Simulation summary

r2SCAN+U gives a V(F)× center in Li2FeF5 (space group C2/c, No. 15) (Wyckoff site 8f, x = 0.08, y = 0.32, z = 0.45, F-rich chemical potential) a defect formation energy of 3.8 eV.